- tetragonal Al1 Ga9 Zn2 (No. 123): DFT (r2SCAN) Al 3p orbital occupancy per atom 2.0, Al 3p-band center vs. EF (occupied states) -4.24 eV
- TaRhAu2 (Pmma): DFT (r2SCAN) mean Ta Bader volume 13.1 Å³, mean Rh Bader volume 17.1 Å³, mean Au Bader volume 18.4 Å³
- rhombohedral Be2 Br6 Li1 Rb1 (No. 148): r2SCAN+rVV10 formation energy -1.39 eV per atom
- hexagonal B2 Co3 Y1 (No. 191): DFT (r2SCAN) mean atomic spin moment of cobalt including its induced spin density 0.42 μB
- triclinic Co2 Mn1 O6 (No. 2): hybrid DFT (HSE06) computed smallest direct band-gap energy Eg,dir 2.42 eV
- hexagonal Ga1 Hf1 N2 Ta2 (No. 194): DFT (r2SCAN) ⟨q_Bader⟩(Ga) -0.59 e, ⟨q_Bader⟩(Hf) 2.07 e, ⟨q_Bader⟩(Ta) 1.17 e, ⟨q_Bader⟩(N) -1.91 e
- orthorhombic Cs1 Mn1 S3 Th1 (No. 63): r2SCAN+rVV10 formation energy -1.72 eV per atom
- orthorhombic Er1 Ru1 Si1 (No. 62): DFT (r2SCAN) single-crystal elastic constant C44 71.1 GPa, single-crystal elastic constant C55 50.7 GPa, single-crystal elastic constant C66 86.2 GPa